First-principles data

Formula & Space group & System & Functional & Remark & E_surf [J/m2] \\
\hline
CsCl-type CoSi & Pm-3m & (110)-oriented surface, 5.8 Å thick & PET-OMat-S (machine-learned potential) & - & 0.85 \\
Ga3As2Bi & I-4m2 & (100)-oriented surface, 8.5 Å thick & DFT (LDA) & doubtful: it includes the strain energy of another functional's geometry & 0.62 \\